Task: estimate the r2SCAN + defect scattering theory result for zirconium silicide (ZrSi) [Cmcm, orthorhombic] (remark: not checked against measurements; this defect holds the excess only above a site fraction of about 2e-10 at 400 °C).
Answer: residual resistivity per at.% of excess Si (dilute limit, with off-center Si on Zr's site as the compensating defect) 35.9 μΩ cm

Q: What does RPBE + defect scattering theory give for titanium silicide (TiSi2) [Fddd, orthorhombic] (a < b < c axis setting) (remark: not checked against measurements; this defect holds the excess only below a site fraction of about 7e-10 at 400 °C)?
A: The residual resistivity per at.% of excess Si (dilute limit, with Ti vacancy as the compensating defect) is 49.6 μΩ cm.

Q: What does PBEsol + defect scattering theory give for CaSi2 [R-3m] (remark: not checked against measurements; this defect holds the excess only below a site fraction of about 1e-03 at 400 °C)?
A: The residual resistivity per at.% of excess Si (dilute limit, with Ca vacancy as the compensating defect) is 46.6 μΩ cm.

Q: What does r2SCAN + defect scattering theory give for rhodium silicide (RhSi) [Pnma, orthorhombic] (remark: not checked against measurements; this defect holds the excess only below a site fraction of about 4e-11 at 400 °C; only the initial slope, as a whole at.% may add far less)?
A: The residual resistivity per at.% of excess Si (dilute limit, with Rh vacancy as the compensating defect) is 176 μΩ cm.